DFT results

Task: estimate the r2SCAN meta-GGA result for an O atom (bonded to 1 In and 3 Zn; 2.82 Å from the defect) at an O vacancy holding two H (charge +2; as one H on metal and a hydroxyl; the missing O was bonded to 1 In and 3 Zn; nearest metals Zn at 2.0 Å, Zn at 2.3 Å, Zn at 2.4 Å, In at 2.4 Å and Zn at 3.2 Å) in amorphous In-Zn-O with In:Zn = 1:3 (remark: such values missed their lab check; a learned potential made the glass).
Answer: quadrupole coupling C_Q of ¹⁷O 1.61 MHz and field-gradient asymmetry η 0.48

Task: estimate the transition-state theory on RPBE//r2SCAN+rVV10 result for the reaction N-HfCl3* + N2H4 → N-HfCl2(NHNH2)* + HCl (co-reactant's ligand exchange; following N-H* + HfCl4 → N-HfCl3* + HCl; the grafted Hf is bonded to one N and three NH2 of the surface) on β-Si<sub>3</sub>N<sub>4</sub>(0001), surface coverage 6.0 NH<sub>2</sub> nm⁻² and 6.0 NH nm⁻² (1.50 nm² cell) (remark: r2SCAN+rVV10 missed its lab check on barriers; a higher saddle may lie on the way; the products lie above the transition state).
Answer: log10 of the rate of crossing the barrier in s⁻¹ (from the gas at 1 Torr, per free site, 100 °C) -17.0, log10 of the rate of crossing the barrier in s⁻¹ (from the gas at 1 Torr, per free site, 200 °C) -13.3, log10 of the rate of crossing the barrier in s⁻¹ (from the gas at 1 Torr, per free site, 300 °C) -10.9 and log10 of the rate of crossing the barrier in s⁻¹ (from the gas at 1 Torr, per free site, 400 °C) -9.2

Q: What does ωB97M-V/C-PCM//B3LYP-D4 with no outer waters give for the aqueous equilibrium [Ga(H2O)6]³⁺ + CH2N5⁻ ⇌ [Ga(CH3N5)(OH)(H2O)4]²⁺ + H2O (ligand, in any protonation state: 5-aminotetrazolate) (remark: the same calculation in ωB97M-V/SMD missed its lab check)?
A: The log10 of the binding constant at 25 °C is 24.3.

Q: What does ωB97M-V without VV10//ωB97X-D3(BJ) give for gaseous CrF4 (name: chromium tetrafluoride)?
A: The dipole moment is 0.01 D.

Task: estimate the HSE06 hybrid DFT result for the As<sub>i</sub> defect in MgAl<sub>2</sub>O<sub>4</sub> spinel [Fd-3m].
Answer: distance from the As atom to its nearest neighbour, O (charge +5) 1.81 Å, distance from the As atom to its nearest neighbour, O (charge +3) 1.80 Å, distance from the As atom to its nearest neighbour, O (charge +2) 1.78 Å, distance from the As atom to its nearest neighbour, O (charge +1) 1.81 Å, distance from the As atom to its nearest neighbour, O (charge 0) 1.77 Å and distance from the As atom to its nearest neighbour, O (charge -1) 1.83 Å

Q: What does r2SCAN molecular dynamics give for the recoil ejection of F from the surface of Si(111) surface with every top-layer atom capped by a single F (kick along the outward normal to the F atom, which has 1 F-Si bond to the surface and is outermost, 1.15 nm² cell at 0 K, one trajectory after a recoil of 6.78 eV)?
A: The rise of the F (at 6.83 fs) is 0.53 Å, the rise of the F (at 15.27 fs) is 1.06 Å, the rise of the F (at 24.36 fs) is 1.50 Å, the rise of the F (at 38.66 fs) is 2.03 Å and the rise of the F (at 57.01 fs) is 2.56 Å.

Task: estimate the scalar-relativistic ωB97M-V result for a neutral Tc atom interacting with a neutral Ba atom in vacuum (lowest electronic state found, head-on collision, by centre-of-mass energy) (remark: not checked against measurements).
Answer: distance of closest approach (at 1000 eV) 0.715 Å and distance of closest approach (at 3000 eV) 0.516 Å

Task: estimate the DFT (PBEsol) result for Cd on Ir's site in fcc Ir [Fm-3m] (remark: this method missed its lab check).
Answer: relaxation volume 3.7 Å³, slope of the formation energy with tensile biaxial strain in the (111) plane -132 meV/% and slope of the formation energy with tensile strain under uniaxial stress along [100] -38 meV/%

Q: What does ωB97X-D3(BJ) give for the transition state of the gas-phase ligand exchange Ru(C2H5)Cp(CO)2 + Al(CH3)2Cl → RuCpCl(CO)2 + Al(C2H5)(CH3)2 (singlet path)?
A: The magnitude of the imaginary frequency is 180 cm-1 and the total Hirshfeld charge on the first reactant's atoms is 0.42 e.

Task: estimate the DFT (PBEsol) result for tetragonal (P42/nmc) ZrO2 with Gd on 12.5% of the cation sites, Ce on 6.25% of the cation sites and compensating vacancies on 3.12% of the O sites (stress-free, one quasi-random Zr26Gd4Ce2O62 cell) (remark: the same calculation in r2SCAN+rVV10 missed its lab check; the tetragonal cell is distorted, and is tetragonal only on average).
Answer: mean static permittivity (at fixed strain) 35.9, lowest principal static permittivity (at fixed strain) 27.6, middle principal static permittivity (at fixed strain) 35.9 and highest principal static permittivity (at fixed strain) 44.1

Task: estimate the r2SCAN with semicore states result for an O atom (bonded to 4 In at 2.14 to 2.28 Å) in amorphous In<sub>2</sub>O<sub>3</sub> (a-In<sub>2</sub>O<sub>3</sub>) (defect-free, quenched sample 1) (remark: such values missed their lab check; a learned potential made the glass).
Answer: quadrupole coupling C_Q of ¹⁷O -1.58 MHz

Q: What does r2SCAN on r2SCAN+rVV10 geometries give for an M-phase (P21/c) HfO<sub>2</sub> (-111) film with 6 layers of metal ions and vacuum on both sides (2×1 cell, bare, doped with 1 Si for Hf per 87 Å² cell, dopants in the second cation layer) (remark: not checked against measurements)?
A: The solution energy (taking up α-cristobalite and giving off monoclinic HfO2) is 2.282 eV per Si and the change on doping in the vacuum-level step (face near the dopants minus far face) is -0.05 eV.